Ga8Mn4Sc (I4/mmm)
functional: DFT (r2SCAN)
bulk resistivity times mean free path along the axis where the product is largest: 16.6 ×10⁻¹⁶ Ω m²
transport spin polarisation: 13 %